Computed values

r2SCAN gives a near-interface O vacancy with 2 N substituted for 2 O beside it, for amorphous SiO2 on amorphous InGaZnO4 (0.8 Å into the amorphous InGaZnO4 from interface 1) (remark: one site in one model; one charge is only metastable; involves a charge at which two N have bonded as N2 or its anion; includes a wider rearrangement of the stack; an unsure charge correction; the same calculation in HSE06 missed its lab check) a transition level above valence band of amorphous InGaZnO4 (+5/+4) of 1.88 eV and a transition level above valence band of amorphous InGaZnO4 (+4/+3) of 2.02 eV.

HSE06 predicts that defect complex of N_O and F near the interface of amorphous Al2O3 on amorphous InGaZnO4 (0.2 Å into the amorphous InGaZnO4 from interface 1) (remark: one site in one model; a metastable level; the glass itself may hold the carrier; includes a wider rearrangement of the stack; an unsure charge correction; its depth differs with its charge; this method missed its lab check) has a transition level above valence band of amorphous InGaZnO4 (+6/+5) of 1.81 eV.

HISS predicts that interstitial O near the interface of amorphous HfO2 on amorphous InGaZnO4 (5.9 Å into the amorphous InGaZnO4 from interface 2, bonded to 1 In + 1 O + 1 Zn at charge 0, bonded to 1 Ga + 1 In + 1 Zn at charge -2) (remark: one site in one model; a metastable level in HSE06; its depth differs with its charge; the same calculation in HSE06 missed its lab check) has a transition level above valence band of amorphous InGaZnO4 (-1/-2) of 1.83 eV.